According to GGA-PBEsol, KBaTi2O6 in Pmm2 has a volume of 12.3 Å³ per atom.
At the r2SCAN+SOC level, HfV3S3Se5 in P3m1 shows a net moment of 0.26 μB per atom.
According to PET-OMAD-S (machine-learned potential), tetragonal Ti3BC3 in P4/mmm has a shear modulus (Hill average) of 121.0 GPa, a Young's modulus (Hill average) of 305.0 GPa, an elastic constant C11 of 387.5 GPa, an elastic constant C12 of 152.6 GPa, an elastic constant C13 of 58.88 GPa and an elastic constant C33 of 605.4 GPa.
At the r²SCAN level, trigonal ScAl5N6 in P31m shows a volume of 11.0 Å³ per atom.
At the vdW-DF-cx level, SnIrF6 in R-3 shows a volume of 14.0 Å³ per atom.
According to r2SCAN+D3(BJ), O in P42/mnm (at 3 GPa) has a calculated band gap of 1.19 eV.
According to r2SCAN+rVV10, trigonal Pt3Au2 in P-3m1 (+1% biaxial strain in the (11-20) plane) has a density of states within about 0.2 eV of the Fermi level of 0.883 states/eV per atom.
According to GGA-PBEsol, cubic AgCu4Sn in F-43m has a resistivity at 300 K of 11.0 μΩ cm.
At the r²SCAN level, orthorhombic Y2Ga3N5 in Imm2 shows a lowest optical phonon at the zone centre (negative if imaginary) of 116.2 cm⁻¹.
At the HSE level, trigonal La2N in P-3m1 shows a density of states within about 0.2 eV of the Fermi level of 0.600 states/eV per atom, a mean Fermi velocity of 4.644 10⁵ m/s, an elastic constant C11 of 104.5 GPa, an elastic constant C12 of 42.35 GPa, an elastic constant C13 of 14.30 GPa and an elastic constant C33 of 72.27 GPa.
According to HSE, triclinic YScHf2Ag2 in P-1 has a density of states within about 0.4 eV of the Fermi level of 0.616 states/eV per atom and an energy of mixing from ScHfAg and YHfAg in the Cmcm structure of 10.17 meV/atom.
According to GGA-PBEsol, trigonal AlPbO3 in P-31m has a shear modulus (Hill average) of 32.90 GPa, a Young's modulus (Hill average) of 86.70 GPa, an elastic constant C11 of 191.1 GPa, an elastic constant C12 of 60.03 GPa and an elastic constant C13 of 33.23 GPa.